Computed values

Crystal; Symmetry; System; Method; Remark; top zone-centre optical mode [1/cm]
V2MoRu; Fm-3m; at 6 GPa; WC; without LO-TO splitting; 266
WMoS4; -; sheet, +4% biaxial strain in its plane; optB88-vdW; without LO-TO splitting; 419